crystal & space group & case & functional & remark & E$_{vac}$ − E$_F$ [eV] \\
\hline
TaRu2Ge & - & (100) film, about 8 Å thick (on the ordered crystal's own axes), with Fe for the outermost Ru & DFT (LDA) & - & 4.6 \\
Al$_2$GaCa$_2$ & C2/m, #12 & (010) face, 4.5 Å thin film & DFT-r2SCAN & - & 3.2 \\
Co$_6$FeMn$_5$ & Cmmm, #65 & (010) face, 17.9 Å thin film & HISS & doubtful: the cells may be in different spin or electronic states, so their differences needn't come from the stated change & 4.1 \\
Al$_2$Sc & P6$_3$/mmc, #194 & (10-10) face, 4.6 Å thin film & HISS & - & 3.7 \\
Sc2RuAl3 & P63/mmc & (10-10) surface, 4.6 Å film & DFT-HSE06 & - & 3.5 \\
Ga$_4$Ru$_5$Mn & P4/mmm, #123 & (110) face, 8.4 Å thin film & DFT-r2SCAN & doubtful & 4.7 \\
Zr2MoB6 & P6/mmm & (10-10) surface, 4.6 Å film & DFT-r2SCAN & - & 4.1 \\
AgSn & I4/m & (110) surface, 15.0 Å film & DFT-HSE06 & - & 4.3 \\
WReTe4 & P-1 & sheet, 2 layers & DFT (LDA) & - & 4.6 \\
CaMgY2 & - & (110) film, about 8 Å thick (on the ordered crystal's own axes) & DFT-r2SCAN & - & 3.1 \\
polonium (Po) & R-3m, #166 & (10-10) face, 12.4 Å thin film & SG4 & - & 4.0 \\
Ir$_5$W$_4$Mg & P4/mmm, #123 & (110) face, 3.9 Å thin film & r2SCAN+D3(BJ) & - & 4.6 \\
ZnCuPt$_2$ & I4/mmm, #139 & (100) face, 9.9 Å thin film & r2SCAN+SOC & - & 5.0 \\
BaPtAuBiSb & P21/m & (010) surface, 7.2 Å film & DFT-HSE06 & - & 3.9 \\
TiMoSi4 & C2/m & (001) surface, 14.1 Å film & DFT-r2SCAN & - & 4.4 \\
Pd$_2$PtCo$_3$ & C2/m, #12 & (100) face, 21.9 Å thin film & HSE12s & - & 4.3 \\